First-principles data

formula; space group; case; functional; remark; result; measured
Rb3TaSeTe3; Cm; Cm site ordering, fraction of unlike pairs = 47%; DFT (PBEsol); -; mean atomic volume 39.1 A^3/atom; -
In2Al2BP5; Cm; +1.2% biaxial strain in the (010) plane; DFT (PBEsol); -; computed lowest direct bandgap 0.672 eV; -
magnesium tin oxide MgSn3O4; P4mm; -; rev-vdW-DF2; -; conduction-band effective mass 0.49 m_e; -
intermetallic Cu2In5; C2/m; -; HSE06 hybrid DFT; -; computed band gap 0.00 eV; -
Fe4TiSi3; P4/mmm; +2% biaxial strain in the (001) plane; TPSS; -; computed band gap 0.00 eV; -
cesium gold rhodium fluoride Cs2AuRhF6; Fm-3m; -; HSE06 hybrid DFT; -; computed band gap 2.82 eV; -
ZnTe; F-43m; +3.6% shear strain between [110] and [001]; DFT (PBEsol); -; "m_h* (harmonic average over directions) 0.195 m_e; E(ε) − E(0) 3.649 meV/atom; shear stress τ 1.162 GPa"; unstrained ZnTe (F-43m): hole mass 0.6 m_e (300 K)
cubic CaVO3; Pm-3m; -; DFT (PBEsol); doubtful; "589 nm reflectivity 6.125 %; refractive index at 589 nm 1.649; extinction coefficient κ (λ = 589 nm) 0.095; refractive index at 193 nm 2.194; extinction coefficient κ (λ = 193 nm) 0.955"; -
HfTaNbWSi2; Ama2; -; HSE06 hybrid DFT; doubtful: it includes the strain energy of another functional's geometry; energy difference ΔE with respect to the Cm ordered configuration 0.442 meV/atom; -
intermetallic CoAu3Sn4; P-3m1; -; MACE-MPA-0 (machine-learned potential); -; bulk modulus B 81 GPa; -
ordered Sn3Te0.5Se0.5; Pmm2; biaxially strained by +1.6% in the (010) plane; PET-OMAD-S (machine-learned potential); -; "E(ε) − E(0) 5.719 meV/atom; average in-plane stress (tensile positive) 1.890 GPa"; -
cobalt gallium carbide Co5GaC2; Immm; -; DFT (PBEsol); doubtful; electron spin polarization in an energy window around E_F -10.94 %; -
ZnCl2; -; sheet, +1.5% biaxial strain in its plane; PBEsol+U; without LO-TO splitting; highest phonon wavenumber at q = 0 (without LO–TO splitting) 271 cm-1; -
manganese platinum oxide MnPtO4; C2/m; -; SevenNet-l3i5+D3(BJ) (machine-learned potential); without LO-TO splitting; highest phonon wavenumber at q = 0 (without LO–TO splitting) 550 cm-1; -
V6TeSe; P3; at 12 GPa; vdW-DF3-opt2; -; density of states within about 0.4 eV of the Fermi energy 0.600 states/eV per atom; -
intermetallic TaZnGa2; P4/mmm; cell parameters taken from TaZnAl2; DFT-LDA; doubtful; avg. Fermi velocity v_F 6.053 10⁵ m/s; -